compound; space group; functional; remark; mixing energy relative to PtAg₃ and PtAu₃ in the Pm-3m structure [meV per atom]
intermetallic Pt₂Ag₃Au₃; Fmmm, orthorhombic; DFT-PBEsol; doubtful: the cell and its end members may not have kept one structure; -35.55